| crystal | space group | system | method | atomic volume [Å3/atom] |
|---|---|---|---|---|
| ZrBaS3 | P63/mmc, No. 194 | - | PET-OMat-S (machine-learned potential) | 26.0 |
| TaSi5C5Sn | P3 | +1.5% uniaxial strain along [11-20] | PET-OMat-S (machine-learned potential) | 12.5 |